crystal, space group, system, theory, remark, result
ordered Sn₀.₇₅Ge₀.₂₅O₂, C2/m, "biaxially strained by +3% in the (001) plane, cell otherwise fixed", PBEsol, -, total energy per atom referenced to zero strain 27.14 meV/atom; average in-plane stress (tensile positive) 12.32 GPa
Pb₇S₄Se₃, R-3m, -3% [11-20] uniaxial strain, PBEsol, -, total energy per atom referenced to zero strain 4.691 meV/atom; stress along the uniaxial loading direction (positive for tension) -1.850 GPa
monoclinic NiP2, C2/c, +1.6% biaxial strain in the (100) plane, LDA, -, total energy per atom referenced to zero strain 9.928 meV/atom; average in-plane stress (tensile positive) 6.999 GPa
2H-SnS2, P-3m1, "+1% uniaxial strain along [1-100], other dimensions held", r²SCAN+D3(BJ), -, total energy per atom referenced to zero strain 0.904 meV/atom; stress along the uniaxial loading direction (positive for tension) 1.341 GPa
SnGe, P63mc, -0.8% uniaxial strain along [11-20], r²SCAN, -, total energy per atom referenced to zero strain 0.559 meV/atom; stress along the uniaxial loading direction (positive for tension) -0.737 GPa
wurtzite indium nitride, -, +0.8% [0001] uniaxial strain, WC, -, total energy per atom referenced to zero strain 0.462 meV/atom; stress along the uniaxial loading direction (positive for tension) 1.187 GPa
PbSn4Se5, I4/mmm, +2.25% uniaxial strain along [100], PET-OMAD-S (machine-learned potential), -, total energy per atom referenced to zero strain 1.511 meV/atom; stress along the uniaxial loading direction (positive for tension) 0.808 GPa
LaLuGeI2, -, "sheet, -1.2% biaxial strain in its plane", PBEsol, -, total energy per atom referenced to zero strain 2.459 meV/atom; average in-plane stress (tensile positive) -1.023 N/m
BaMnPBi, I4/mmm, -4.5% axial strain along [001] at fixed cross-section, MACE-MPA-0 (machine-learned potential), not the ground state, total energy per atom referenced to zero strain 13.98 meV/atom; stress along the uniaxial loading direction (positive for tension) -3.929 GPa
ordered SnW₀.₅Mo₀.₅S₄, Pmm2, "biaxially strained by -4.5% in the (100) plane, cell otherwise fixed", r²SCAN+rVV10, doubtful: it includes the strain energy of another functional's geometry, total energy per atom referenced to zero strain -2.821 meV/atom
Ti-Ru-Al compound Ti₂RuAl₃, I-4m2, "biaxially strained by +2.4% in the (001) plane, cell otherwise fixed", PET-OMat-S (machine-learned potential), -, total energy per atom referenced to zero strain 14.50 meV/atom; average in-plane stress (tensile positive) 6.018 GPa
ordered Sn₀.₁Ge₀.₂Si₀.₇, R3m, (0001)-plane biaxial strain: +2.25%, PBE, -, total energy per atom referenced to zero strain 11.78 meV/atom; average in-plane stress (tensile positive) 3.641 GPa
ordered Sc₀.₇₅Al₀.₂₅N, C2/m, (001)-plane biaxial strain: -1.6%, LDA, -, total energy per atom referenced to zero strain 8.545 meV/atom; average in-plane stress (tensile positive) -8.634 GPa
cobalt platinum nickel silicide Co₂PtNiSi₄, Pm, "biaxially strained by +2% in the (010) plane, cell otherwise fixed", PET-OMat-S (machine-learned potential), -, total energy per atom referenced to zero strain 12.47 meV/atom; average in-plane stress (tensile positive) 7.449 GPa
titanium molybdenum carbide Ti₂Mo₂C₃, R3m, (0001)-plane biaxial strain: -1%, PET-OMat-S (machine-learned potential), -, total energy per atom referenced to zero strain 3.207 meV/atom; average in-plane stress (tensile positive) -4.750 GPa
titanium platinum silicide TiPtSi, Pnma, (001)-plane biaxial strain: -3%, PBEsol, -, total energy per atom referenced to zero strain 30.17 meV/atom; average in-plane stress (tensile positive) -11.68 GPa